amorphous Al$_{2}$O$_{3}$ with 7.2 OH per 100 Å² of surface, reaction [C2H5O]* + Mo(CO)6 → [C2H5O]Mo(CO)5* + CO at a full inhibitor layer of ethanol (bound by EtOH + OH* → C2H5O* + H2O; 5.4 per nm²), less one molecule per cell,, lateral cell area: 1.11 nm² / r²SCAN+rVV10 (remark: one patch of a glass that a learned potential made; the slab has a lower form) / d$_{TS}$(Mo–O), reacting atoms 2.77 Å / d$_{TS}$(Mo–C), reacting atoms 3.05 Å
amorphous Si$_{3}$N$_{4}$ with 4.3 NH$_{2}$ and 4.3 NH per 100 Å² of surface, reaction [C5H7O2]* + MoCl5 → Cl* + [C5H7O2]MoCl4 at a full inhibitor layer of acetylacetone (enol) (bound by Hacac + NH2* → C5H7O2* + NH3; 3.4 per nm²), less one molecule per cell,, lateral cell area: 1.16 nm² / r²SCAN+rVV10 (remark: one patch of a glass that a learned potential made; the slab has a lower form) / d$_{TS}$(Mo–O), reacting atoms 2.14 Å / d$_{TS}$(Cl–Si), reacting atoms 2.93 Å / d$_{TS}$(Mo–Cl), reacting atoms 2.37 Å / d$_{TS}$(O–Si), reacting atoms 2.13 Å
amorphous SiO2 with 4.1 OH per nm², reaction [C4H10O3P]* + Mo(cht)(CO)3 → [C4H10O3P]Mo(cht)(CO)2* + CO (Mo(cht)(CO)3 = tricarbonyl(cycloheptatriene)molybdenum) at a full inhibitor layer of butylphosphonic acid (bound by BuPO3H2 + OH* → PC4H10O3* + H2O; 3.4 per nm²), 1.45 nm² cell / r²SCAN+rVV10 (remark: a spectator ligand has slipped on or left its metal; an unconfirmed saddle; one patch of a glass that a learned potential made; the slab has a lower form) / d$_{TS}$(Mo–O), reacting atoms 2.31 Å / d$_{TS}$(Mo–C), reacting atoms 2.81 Å
bare Mo(110), reaction [C6H5O]* + MoCl5 → Cl* + [C6H5O]MoCl4* at a full inhibitor layer of phenol (bound by phenol → C6H5O* + ½ H2; 2.6 per nm²), 1.54 nm² cell / r²SCAN+rVV10 / d$_{TS}$(Mo–O), reacting atoms 2.25 Å / shorter of the two reacting Mo-Cl distances at the TS 2.54 Å / longer reacting Mo-Cl distance at the transition state 3.05 Å